Calculated properties

## diamond cubic silicon, zinc-vacancy complex (V$_{\mathrm{Si}}$–Zn$_{\mathrm{Si}}$), charge -2, spin 1, about C3v symmetry, nucleus: Si with 4 Si at 2.36 to 2.37 Å, 3.99 Å from the atom with the most spin, mean of 3 alike
DD-PBE0 on HSE06 geometries results
net spin within the atom's Voronoi cell: 0.024 electrons